Computed values

Ge₂V₂Te₅ (space group P-3m1); rVV10; lowest optical phonon at the zone centre (negative if imaginary) -44.11 cm⁻¹
ZrGeSi₂O₈ (space group P3m1); r²SCAN+rVV10; hole mass (harmonic mean over directions) 2.030 m_e
VMoN₂ (space group P4/mmm); WC; calculated band gap 0.00 eV
CoNiGeSi (space group Pmm2), +2.4% uniaxial strain along [001]; WC; density of states within about 0.2 eV of the Fermi level 0.520 states/eV per atom; mean Fermi velocity 3.131 10⁵ m/s